1. Ti3Ag5 [P4/mmm]: r²SCAN+rVV10 (remark: doubtful: it includes the strain energy of another functional's geometry) E_form 0.07 eV/atom